Computed values

DFT (r2SCAN) predicts that the (110) surface of Mg2 S1 Te1 (I-42d) (6.4 Å thick) has a CBM depth below vacuum of 2.85 eV.
DFT-PBEsol predicts that the (010) surface of Rb2NaMnO4 (P21/m) (11.9 Å film) has a CBM depth below vacuum of 2.40 eV.
DFT (r2SCAN) predicts that the (100) surface of Cs3 O4 Ta1 (I-42m) (6.1 Å thick) has a CBM depth below vacuum of 0.48 eV.
hybrid DFT (HSE06) predicts that the (110) surface of Ca1 Si1 Sr1 (F-43m) (7.8 Å thick) has a CBM depth below vacuum of 2.97 eV.